DFT results

compound, symmetry, case, theory, average volume per atom [Å³/atom]
TiTaRu2, #123, -2% (110) biaxial strain, AM05, 14
YBaCuFeO5, P4mm, -1% biaxial strain in the (001) plane, PBE, 13
LaInSc2O6, #155, -, MACE-MPA-0 (machine-learned potential), 13
TaNbWC3, #189, -, PBE, 12